crystal  space group  experiment  theory  remark  result
SrAgCuGe₂  I-4m2  -  MACE-MPA-0 (machine-learned potential)  -  shear modulus (Hill average) 26.20 GPa; Young's modulus (Hill average) 68.81 GPa; elastic constant C11 105.4 GPa; elastic constant C12 25.64 GPa; elastic constant C13 50.29 GPa; elastic constant C33 90.12 GPa
Ba2SrIn2As4  C2/m  -  PBEsol  -  shear modulus (Hill average) 20.53 GPa; Young's modulus (Hill average) 52.70 GPa; Poisson's ratio (Hill average) 0.284; longitudinal speed of sound in a polycrystal 3.469 km/s; transverse speed of sound in a polycrystal 1.907 km/s; elastic Debye temperature 205.7 K
Cd₆Te₄SSe  Cm  -  PET-OMat-S (machine-learned potential)  -  shear modulus (Hill average) 13.39 GPa; Young's modulus (Hill average) 35.95 GPa; highest zone-centre vibration of the computed cell 234.2 cm⁻¹; energy of mixing from Cd6S5Se and Cd6Te5Se in the Cm structure 10.89 meV/atom; Poisson's ratio (Hill average) 0.342; longitudinal speed of sound in a polycrystal 3.224 km/s
HfCoNiGa  F-43m  -  PET-OMat-S (machine-learned potential)  -  shear modulus (Hill average) 41.46 GPa; Young's modulus (Hill average) 114.4 GPa; elastic constant C11 187.1 GPa; elastic constant C12 145.2 GPa; elastic constant C44 65.25 GPa; Poisson's ratio (Hill average) 0.380
V₂Co₂Zn  P4/mbm  -  MACE-MPA-0 (machine-learned potential)  -  shear modulus (Hill average) 58.78 GPa; Young's modulus (Hill average) 157.7 GPa; elastic constant C11 243.9 GPa; elastic constant C12 159.3 GPa; elastic constant C13 115.4 GPa; elastic constant C33 228.8 GPa
AlHfNbO₆  P4₂nm  -  MACE-MPA-0 (machine-learned potential)  -  shear modulus (Hill average) 100.9 GPa; Young's modulus (Hill average) 258.8 GPa; elastic constant C11 255.0 GPa; elastic constant C12 162.9 GPa; elastic constant C13 135.0 GPa; elastic constant C33 433.9 GPa
SrNbNO₂  I4cm  -  HSE06  -  shear modulus (Hill average) 85.08 GPa; Young's modulus (Hill average) 204.0 GPa; elastic constant C11 280.5 GPa; elastic constant C12 73.42 GPa; elastic constant C13 72.88 GPa; elastic constant C33 113.8 GPa
Ca₁₀N₄Se₃S  P1  -  PBEsol  -  shear modulus (Hill average) 30.19 GPa; Young's modulus (Hill average) 77.56 GPa; highest zone-centre vibration of the computed cell 430.2 cm⁻¹; energy of mixing from Ca5N2Se2 and Ca5N2S2 in the C2/m structure 1.174 meV/atom; Poisson's ratio (Hill average) 0.284; longitudinal speed of sound in a polycrystal 5.599 km/s
Hf₂Ni₃  Cmce  -  PET-OMat-S (machine-learned potential)  -  shear modulus (Hill average) 45.36 GPa; Young's modulus (Hill average) 124.4 GPa; highest zone-centre vibration of the computed cell 356.2 cm⁻¹; Poisson's ratio (Hill average) 0.372; longitudinal speed of sound in a polycrystal 4.343 km/s; transverse speed of sound in a polycrystal 1.962 km/s
CdHg₃S₂TeSe  Amm2  -  PET-MAD-S 1.6 (machine-learned potential)  -  shear modulus (Hill average) 13.39 GPa; Young's modulus (Hill average) 36.72 GPa; highest zone-centre vibration of the computed cell 254.3 cm⁻¹; energy of mixing from CdHg3S2Te2 and CdHg3S2Se2 in the Amm2 structure 11.74 meV/atom; Poisson's ratio (Hill average) 0.371; longitudinal speed of sound in a polycrystal 3.054 km/s
gallium monophosphide  P4₂/mnm  GaP (F-43m): shear modulus = 56 GPa (polycrystal, 298 K), Young's modulus = 140 GPa  PBEsol  -  shear modulus (Hill average) 37.55 GPa; Young's modulus (Hill average) 96.98 GPa; elastic constant C11 113.7 GPa; elastic constant C12 61.78 GPa; elastic constant C13 46.26 GPa; elastic constant C33 164.6 GPa
CaMg₅ZnCu  Imm2  -  PET-OMat-S (machine-learned potential)  -  shear modulus (Hill average) 16.50 GPa; Young's modulus (Hill average) 43.19 GPa; highest zone-centre vibration of the computed cell 271.9 cm⁻¹; Poisson's ratio (Hill average) 0.308; longitudinal speed of sound in a polycrystal 4.695 km/s; transverse speed of sound in a polycrystal 2.471 km/s
HfBi3  Cmcm  -  PET-OMat-S (machine-learned potential)  -  shear modulus (Hill average) 22.87 GPa; Young's modulus (Hill average) 60.29 GPa; Poisson's ratio (Hill average) 0.318; longitudinal speed of sound in a polycrystal 2.707 km/s; transverse speed of sound in a polycrystal 1.397 km/s; elastic Debye temperature 152.4 K
RbScHgF₆  P312  -  PBEsol  -  shear modulus (Hill average) 9.26 GPa; Young's modulus (Hill average) 24.84 GPa; elastic constant C11 55.92 GPa; elastic constant C12 37.92 GPa
Sr₄Sn₂Sb₃P  Cm  -  PET-OMat-S (machine-learned potential)  -  shear modulus (Hill average) 12.11 GPa; Young's modulus (Hill average) 32.05 GPa; highest zone-centre vibration of the computed cell 217.2 cm⁻¹; energy of mixing from Sr2SnSb2 and Sr2SnP2 in the Cmc21 structure 23.86 meV/atom; Poisson's ratio (Hill average) 0.323; longitudinal speed of sound in a polycrystal 3.106 km/s
MoCo₂Al  P4/mmm  -  EAM (force field)  doubtful: it relaxed to a cell whose proportions differ from the given one's by over 8%  shear modulus (Hill average) 37.34 GPa; Young's modulus (Hill average) 100.5 GPa; elastic constant C11 148.0 GPa; elastic constant C12 93.30 GPa; elastic constant C13 101.2 GPa; elastic constant C33 107.7 GPa